Q: What does PET-MAD-S 1.6 (machine-learned potential) give for tetragonal BaLaS2Cl (space group P4/nmm)?
A: The mean atomic volume is 29.3 Å³/atom.